Crystal & Symmetry & System & Theory & Remark & Formation energy [eV] \\
\hline
Al2VTi & I4/mmm & neutral v(Al) center, 36-atom cell, μi = μi(pure element) & DFT-PBEsol & doubtful & 2.89 \\